DFT results

PET-OMat-S+D3(BJ) (machine-learned potential) predicts that vanadium(II) chloride (C2/m) ((001) plane strained biaxially by +1.5%) (remark: doubtful: it relaxed to a cell whose proportions differ from the given one's by over 8%) has a volume of 21.0 Å³/atom.